Computed values

| Compound | Space group | System | Functional | Work function [eV] |
|---|---|---|---|---|
| (100) TaRuRhGa surface | I-4m2, tetragonal | thickness t = 6.2 Å | AM05 | 4.27 |
| (100) Ba2LaRh surface | P4/nmm, tetragonal | thickness t = 12.3 Å | r²SCAN | 2.34 |
| InPd4Sb3 | - | (010) thin film, thickness ≈ 11 Å, indices referred to the ordered cell, As substituted for the outermost Sb | mBEEF | 5.05 |
| La3AuAg3 | Imm2 | (100) surface, 7.4 Å film | r²SCAN | 3.02 |
| (110) La2AsSe surface | P4/mmm, tetragonal | thickness t = 15.2 Å | HISS | 2.54 |
| U2PN2 | P-3m1 | (10-11) surface, 5.8 Å film | PBEsol+SOC | 2.41 |
| (100) Ir4Ni surface | I4/m, tetragonal | thickness t = 8.9 Å | vdW-DF3-opt2 | 5.30 |
| (001) LaRuSn surface | C2/m, monoclinic | thickness t = 19.9 Å | r2SCAN+SOC | 2.77 |
| CrRh8 | - | (100) film, about 8 Å thick ({110} on the underlying cubic axes) | HSE06 | 4.21 |
| TaWS4 | Pmmn, orthorhombic | 2D slab, 3-layer-thick film | HSE06+D3(BJ) | 6.11 |
| (001) Sr2IrN2 surface | I4/mmm, tetragonal | thickness t = 18.6 Å | vdW-DF-cx | 1.87 |
| (11-20) VHfNbC3 surface | P3m1, trigonal | thickness t = 9.4 Å | r²SCAN | 3.61 |